Simulation summary

With PBEsol, we obtain for neutral interstitial yttrium (Y_i) in monoclinic InS2Y4 (space group No. 11) (28 atoms per supercell, pure elements as reference) a defect formation enthalpy ΔHf of 3.4 eV.